- hexagonal Ta₄Ga₂C₃ (P6₃/mmc, #194): r²SCAN volume 13.6 Å³/atom
- monoclinic Sr₂CoRuO₆ (C2/m, #12), neutral oxygen vacancy defect (VO): r²SCAN change of the net moment by a vacancy 0.00 μB
- cubic Mg₂Ge₃O₈ (P4₃32, #212): r²SCAN formation energy -2.18 eV/atom
- orthorhombic ordered LaGe₀.₅Si₁.₅ (Imm2, #44): r²SCAN bulk modulus 78 GPa
- monoclinic MnSn₂S₂Cl₂ (C2/m, #12): r²SCAN+rVV10 density 4.04 g/cm³, energy above competing phases 57 meV/atom, cohesive energy 3.69 eV/atom
- trigonal Sc₃Nb₆C₈ (P3̄1m, #162): r²SCAN shear modulus 158 GPa, Young's modulus 383 GPa
- tetragonal MnTiO₄ (P4̄2₁m, #113), start: r²SCAN: DFT (r²SCAN) band gap of the r2SCAN run from which G0W0 starts 1.22 eV
- hexagonal Ta₄ReN₃ (P6̄m2, #187): r²SCAN net magnetic moment 0.00 μB/atom
- hexagonal ThMn₂ (P6/mmm, #191): r²SCAN+rVV10 formation energy 0.11 eV/atom
- trigonal Na₂BaO₂ (P3̄m1, #164), (0001)-oriented surface: r²SCAN (remark: edges about 0.4 eV deeper on a face of like energy) semilocal ionisation energy 2.91 eV, semilocal electron affinity -0.48 eV
- cubic perovskite SrSiO₃, neutral silicon vacancy defect (VSi): r²SCAN (remark: unsure) change of the net moment by a vacancy 0.00 μB
- orthorhombic Pd₁₃Tl₃ (Amm2, #38), (111)-oriented surface: RPBE (remark: on the Pd7Tl side of (111), next to Pd) barrier to splitting gaseous H2O in RPBE 1.02 eV, transition-state energy for splitting H2O in RPBE 1.02 eV, energy of H2O's fragments side by side in RPBE 0.65 eV